DFT results

ZnCd₃Ta₂N₆ (space group C2/m, #12) by PET-OMAD-S (machine-learned potential) (remark: doubtful: the cell and its end members may not have kept one structure) => E_mix (ref. Cd₂TaN₃ and Zn₂TaN₃, both C2/m) 8.132 meV per atom
CaInO₂Cl (space group C2/m, #12), neutral indium vacancy defect (Vac_In), 30-atom supercell, referenced to the pure elements by optB86b-vdW (remark: doubtful: it includes the strain energy of another functional's geometry) => defect formation enthalpy ΔH_f 8.44 eV
layered perovskite distrontium ruthenate, sodium-for-strontium substitution (Na_Sr), 1/10 substitution by PBEsol => substitutional energy 2.91 eV
h-boron nitride, 2D form, 3-layer stack by rev-vdW-DF2 => E_vac − E_VBM 6.03 eV